First-principles data

## La2CCl (R-3m, no. 166)
LDA (VWN) results
density of states within about 0.2 eV of the Fermi level: 0.422 states/eV per atom
mean Fermi velocity: 4.582 10⁵ m/s

## AlAg2 (I4/mmm, no. 139)
HISS results
density of states within about 0.2 eV of the Fermi level: 0.181 states/eV per atom
mean Fermi velocity: 14.06 10⁵ m/s